DFT results

- RaPt2O4 (I41/a): r²SCAN mean atomic volume 15.6 Å³/atom
- PdAl2S4 (I4/m): HSE computed VBM–CBM gap 2.93 eV
- Cs3BiCl6 (Fm-3m): r²SCAN+rVV10 lowest optic-mode frequency ω_opt,min -58 1/cm, frequency of the highest phonon mode 285 1/cm
- Li2ZnGeTe4 (I-4): r²SCAN+rVV10, harmonic 1D u_rms(Ge) at 298 K (r2SCAN+rVV10) 0.122 Å
- rhombohedral BaTiO3: r²SCAN+rVV10 mass per unit volume 6.03 g/cm³, decomposition energy (negative if stable) -49 meV/atom, cohesive energy 6.63 eV/atom [lab value: BaTiO3 (P4mm): density 6.1 g/cm³ (filler, printed as specific gravity)]
- BeMnF4 (I-42m): r²SCAN+U mass per unit volume 3.72 g/cm³, decomposition energy (negative if stable) 60 meV/atom
- PbGeO3 (R-3): r²SCAN+rVV10 electron band mass 0.92 m_e
- ordered In1.5Al0.5O3 (R3): r²SCAN, averaged at 300 K mean hole effective mass m_h* 2.90 m_e